First-principles data

compound & symmetry & case & method & remark & E_form (EF at midgap) [eV] \\
\hline
CdAs2 & I4122 & interstitial H, in the growth that favours it most & r2SCAN+rVV10 with HSE06 band edges & - & 1.22 \\
BaY2Si2O7F2 & P-1 & K on Ba's site, in the growth that favours it most & r2SCAN with HSE06 band edges & further charges may be stable & -0.69 \\
Sr2GeO4 & Fddd & F on O's site, in the growth that favours it most & r2SCAN with HSE06 band edges & - & 0.69 \\
Lu2Ge2O7 & P-1 & Lu on Ge's site, site 2i at 0.23 0.94 0.35, in the growth that favours it most & r2SCAN with HSE06 band edges & - & 2.51 \\
AgBaTeF & P4/nmm & La on the Ba site (LaBa), at the defect's most favorable μ limit & r2SCAN+rVV10 with HSE06 band edges & further charges may be stable & 0.68 \\
alpha-GeSe & Pnma & As on Se's site, in the growth that favours it most & r2SCAN+rVV10 with HSE06 band edges & - & 0.61 \\
luzonite-type In0.75Ga0.25As & P-43m & As-on-In antisite (AsIn), at the defect's most favorable μ limit & r2SCAN+rVV10 with HSE06 band edges & further charges may be stable & 1.13 \\
Be2Sn2As3P & C2 & Pm on Sn's site, in the growth that favours it most & r2SCAN with HSE06 band edges & - & 2.29 \\